{"formula": "InFeGaF6", "sg": "C2", "case": "spins 90° spiral", "xc": "HISS", "calculated band gap Eg [eV]": 4.87}